Calculated properties

crystal  space group  system  method  result
ZrTaMo2Ge2  P4mm, No. 99  -  DFT-r2SCAN  minimum optical phonon frequency ω_min at the Γ point (imaginary modes negative) 89.20 cm-1
CsGeO6I  P312  -  DFT-HSE06  minimum optical phonon frequency ω_min at the Γ point (imaginary modes negative) 51.20 cm-1
Mg2Hf2Pd  I4/mmm, No. 139  -  DFT-r2SCAN  minimum optical phonon frequency ω_min at the Γ point (imaginary modes negative) 67.32 cm-1
Ag2SnF6  P-31m, No. 162  constrained to the Na2SnF6 lattice  SG4  minimum optical phonon frequency ω_min at the Γ point (imaginary modes negative) -52.32 cm-1
Rh3P3I5Br  P31m, No. 157  -  r2SCAN+D3(BJ)  minimum optical phonon frequency ω_min at the Γ point (imaginary modes negative) 42.59 cm-1
MgGa2Te4  I-4, No. 82  -  DFT-r2SCAN  minimum optical phonon frequency ω_min at the Γ point (imaginary modes negative) 58.69 cm-1; average lattice thermal conductivity at room temperature 4.478 W/m·K; lattice thermal conductivity perpendicular to the c axis at room temperature 3.904 W/m·K; c-axis component of the lattice thermal conductivity tensor at room temperature 5.625 W/m·K; average lattice thermal conductivity of the isotopically pure crystal at room temperature 4.580 W/m·K
ScRh2NiB  P4/mmm, No. 123  under biaxial strain of -1.5% in the (110) plane  MACE-MPA-0 (machine-learned potential)  minimum optical phonon frequency ω_min at the Γ point (imaginary modes negative) 105.3 cm-1
AgHS  Aem2, No. 39  under biaxial strain of -0.75% in the (100) plane  rVV10  minimum optical phonon frequency ω_min at the Γ point (imaginary modes negative) 48.25 cm-1
B2 RhAl  Pm-3m, No. 221  under biaxial strain of -1% in the (110) plane  rev-vdW-DF2  minimum optical phonon frequency ω_min at the Γ point (imaginary modes negative) 268.4 cm-1
Ti2SiGe  Cmmm, No. 65  -  PET-OMat-S (machine-learned potential)  minimum optical phonon frequency ω_min at the Γ point (imaginary modes negative) -72.61 cm-1
MgPtPd2  P4/mmm, No. 123  under biaxial strain of +1% in the (001) plane  vdW-DF-cx  minimum optical phonon frequency ω_min at the Γ point (imaginary modes negative) 123.3 cm-1
Cs2Ag2SeTe  P-6m2, No. 187  constrained to the Rb2Ag2SeTe lattice  DFT-r2SCAN  minimum optical phonon frequency ω_min at the Γ point (imaginary modes negative) 48.47 cm-1
Ru3Sb2  P-3m1  -  MACE-MPA-0 (machine-learned potential)  minimum optical phonon frequency ω_min at the Γ point (imaginary modes negative) 109.8 cm-1
HfTi2V6Mn3  Immm, No. 71  under biaxial strain of -2.4% in the (001) plane  DFT-r2SCAN  minimum optical phonon frequency ω_min at the Γ point (imaginary modes negative) 138.9 cm-1
RhSn2  Fm-3m, No. 225  +2% (001) biaxial strain, out-of-plane dimension fixed  rev-vdW-DF2  minimum optical phonon frequency ω_min at the Γ point (imaginary modes negative) 118.3 cm-1
MgCuZn2  I4/mmm, No. 139  -  DFT-r2SCAN  minimum optical phonon frequency ω_min at the Γ point (imaginary modes negative) 117.5 cm-1